Compound	Symmetry	Case	Theory	Result
MgHg4S5 (11-20)	P3m1	MgHg4S5-terminated, with MgHg4S5 beneath	r²SCAN+rVV10	azimuthally averaged tensile surface stress 0.3 N/m
Sr2Bi3 (100)	Pnna	terminated by a half-occupied layer of Bi, with 2 Sr beneath	r²SCAN+rVV10	E_vac − E_F 2.96 eV
Tl7Ag36Te22	Fm-3m	pair of Ag_Tl and Tl_Ag antisite defects, charge: 0	r²SCAN+rVV10	energy cost of swapping two nearby atoms 1.29 eV
Nb7B6C3	Cmmm	(001) surface, ending in Nb2B6C over Nb5C2 and, on the other side, ending in Nb5C2 over Nb2B6C	DFT-r2SCAN	γ_avg 3.49 J/m^2; directionally averaged mean tensile surface stress f 1.5 N/m
Ba2UO2(PO4)2	C2/m	(001) surface, ending in O over O and Ba, from the bulk band edges	DFT-r2SCAN	CBM depth below vacuum 4.19 eV
CrNbF6 (110)	I4/mmm	terminated by a half-occupied layer of F, with CrNbF4 beneath	r²SCAN+U	specific surface energy 0.37 J/m^2
CsK2Ho(PO4)2	P-3m1	Ba on Cs's site, in the growth that favours it most	r²SCAN with HSE06 band edges	formation energy (E_F = E_g/2) 0.47 eV
L12 Pt3In	Pm-3m	(111) surface, ending in Pt3In over Pt3In	DFT-r2SCAN	azimuthally averaged tensile surface stress 2.6 N/m